Computed values

When Ca3AgAl5 (P-3m1) is calculated with r²SCAN with the coupling to phonons, the γ (r2SCAN) is 12.98 mJ/(mol K²). When jeppeite (K2Ti6O13) (C2/m) is calculated with hybrid DFT (HSE06) (remark: without LO-TO splitting), the ω_max(Γ) is 940 1/cm. When IrBrCl2 (C2/m) is calculated with r²SCAN+rVV10, the volume is 23.4 A^3/atom. When δ′-NbN (P63/mmc) is calculated with DFT (r2SCAN), the calculated density is 8.34 g/cm^3, the decomposition energy (negative if stable) is 24 meV/atom and the Fermi-level density of states is 0.17 per eV per atom. When NbN (phase not stated) is measured, the density is 8470 kg/m³, or 8.47 g/cm³. When FeP4 (P21/c) is calculated with DFT (PBE), the net spin moment is 0.00 μB per atom. We ran DFT (r2SCAN) on Ni3Si7P10 (C2) and found that its decomposition energy (negative if stable) is 6 meV/atom. We ran PBE force theorem on LiCrSnSe4 (P2/m) (transition: Néel) and found that its Weiss constant θ from force-theorem Jij is -15 K, its spin-wave bandwidth (magnetic force theorem) is 36 meV and its magnon velocity from the magnetic force theorem is 12.7 km/s. When Mo3Ru2Rh4B6 (P1) is calculated with DFT (r2SCAN), the net spin moment is 0.00 μB per atom. When Li2SbBr4 (I4/mmm) is calculated with r²SCAN+rVV10, the heat of formation is -1.08 eV atom⁻¹. When vacancy-ordered double perovskite Cs2SnCl6 (Fm-3m) is calculated with r²SCAN+rVV10, the calculated density is 3.65 g/cm^3, the decomposition energy (negative if stable) is -95 meV/atom and the E_coh is 3.32 eV atom⁻¹. We ran DFT (r2SCAN) on Hf3TiSn2B4 (P3m1) and found that its r2SCAN electron-phonon resistivity at 300 K in the lowest-resistivity direction is 7.99 μΩ-cm, its resistivity anisotropy ρ_max/ρ_min (r2SCAN) is 1.82, its electrical resistivity due to phonon scattering at 77 K, calculated with Ziman's formula and the r2SCAN functional is 1.20 μΩ-cm, its r2SCAN phonon-limited TCR at 300 K is 0.406 % per K, its Drude relaxation time at 300 K (r2SCAN) is 22.2 fs and its r2SCAN plasma frequency is 4.84 eV. When the BeTe(11-20) surface (P63mc) is calculated with DFT (r2SCAN), the γ_surf is 0.42 J/m2. When ordered I0.5Cl0.5O2 (C2/c) is calculated with r²SCAN+D4, the electric field gradient Vzz at the I site is 224.71 10²¹ V/m², the field-gradient asymmetry (Vxx − Vyy)/Vzz at the I nucleus is 0.04 and the highest ν_NQR(¹²⁷I) is 1121.1 MHz. We ran hybrid DFT (HSE06) on diaspore (AlO(OH)) (Pnma) and found that its theoretical VBM–CBM gap is 7.68 eV. When Tl3ScF6 (R-3) is calculated with DFT (r2SCAN), the heat of formation is -2.87 eV atom⁻¹. When BOF (Pmn21) is calculated with hybrid DFT (HSE06), the theoretical Eg^dir is 11.15 eV. When K2NaNb2O2(PO4)3 (Cc) is calculated with DFT (r2SCAN), the net spin moment is 0.00 μB per atom. We ran hybrid DFT (HSE06) on LiSr3NbO6 (R-3c) and found that its theoretical VBM–CBM gap is 4.96 eV. When Zr2PH2 (P-3m1) is calculated with DFT (r2SCAN), the volume is 13.0 A^3/atom. When Ti2TaMo4 (R-3m) is calculated with DFT (r2SCAN), the ⟨ε2^inter⟩ (λ = 800–2500 nm) is 52.5, the mean absorption cross section per unit volume of a small sphere in water at wavelengths from 700 to 1350 nm is 3.9 μm² per μm³ and the mean absorption cross section per unit volume of a small sphere in water at wavelengths from 400 to 700 nm is 11.0 μm² per μm³. When CeRh (Cmcm) is calculated with phonons alone in r²SCAN, at 300 K, the electron mean free path λ at 300 K (r2SCAN) is 5.0 nm. We ran DFT (PBEsol) on B2 RhAl (Pm-3m) and found that its line resistivity at 8 nm linewidth and 300 K (square cross-section) is 35.2 μΩ-cm. We ran DFT (r2SCAN) on BaGeTeS (Pmn21) and found that its calculated density is 5.05 g/cm^3, its decomposition energy (negative if stable) is 165 meV/atom and its E_coh is 3.95 eV atom⁻¹. We ran r²SCAN+rVV10 on LiCa3SiCl3 (Pm-3m) and found that its frequency of the lowest-lying optical mode is -143 1/cm.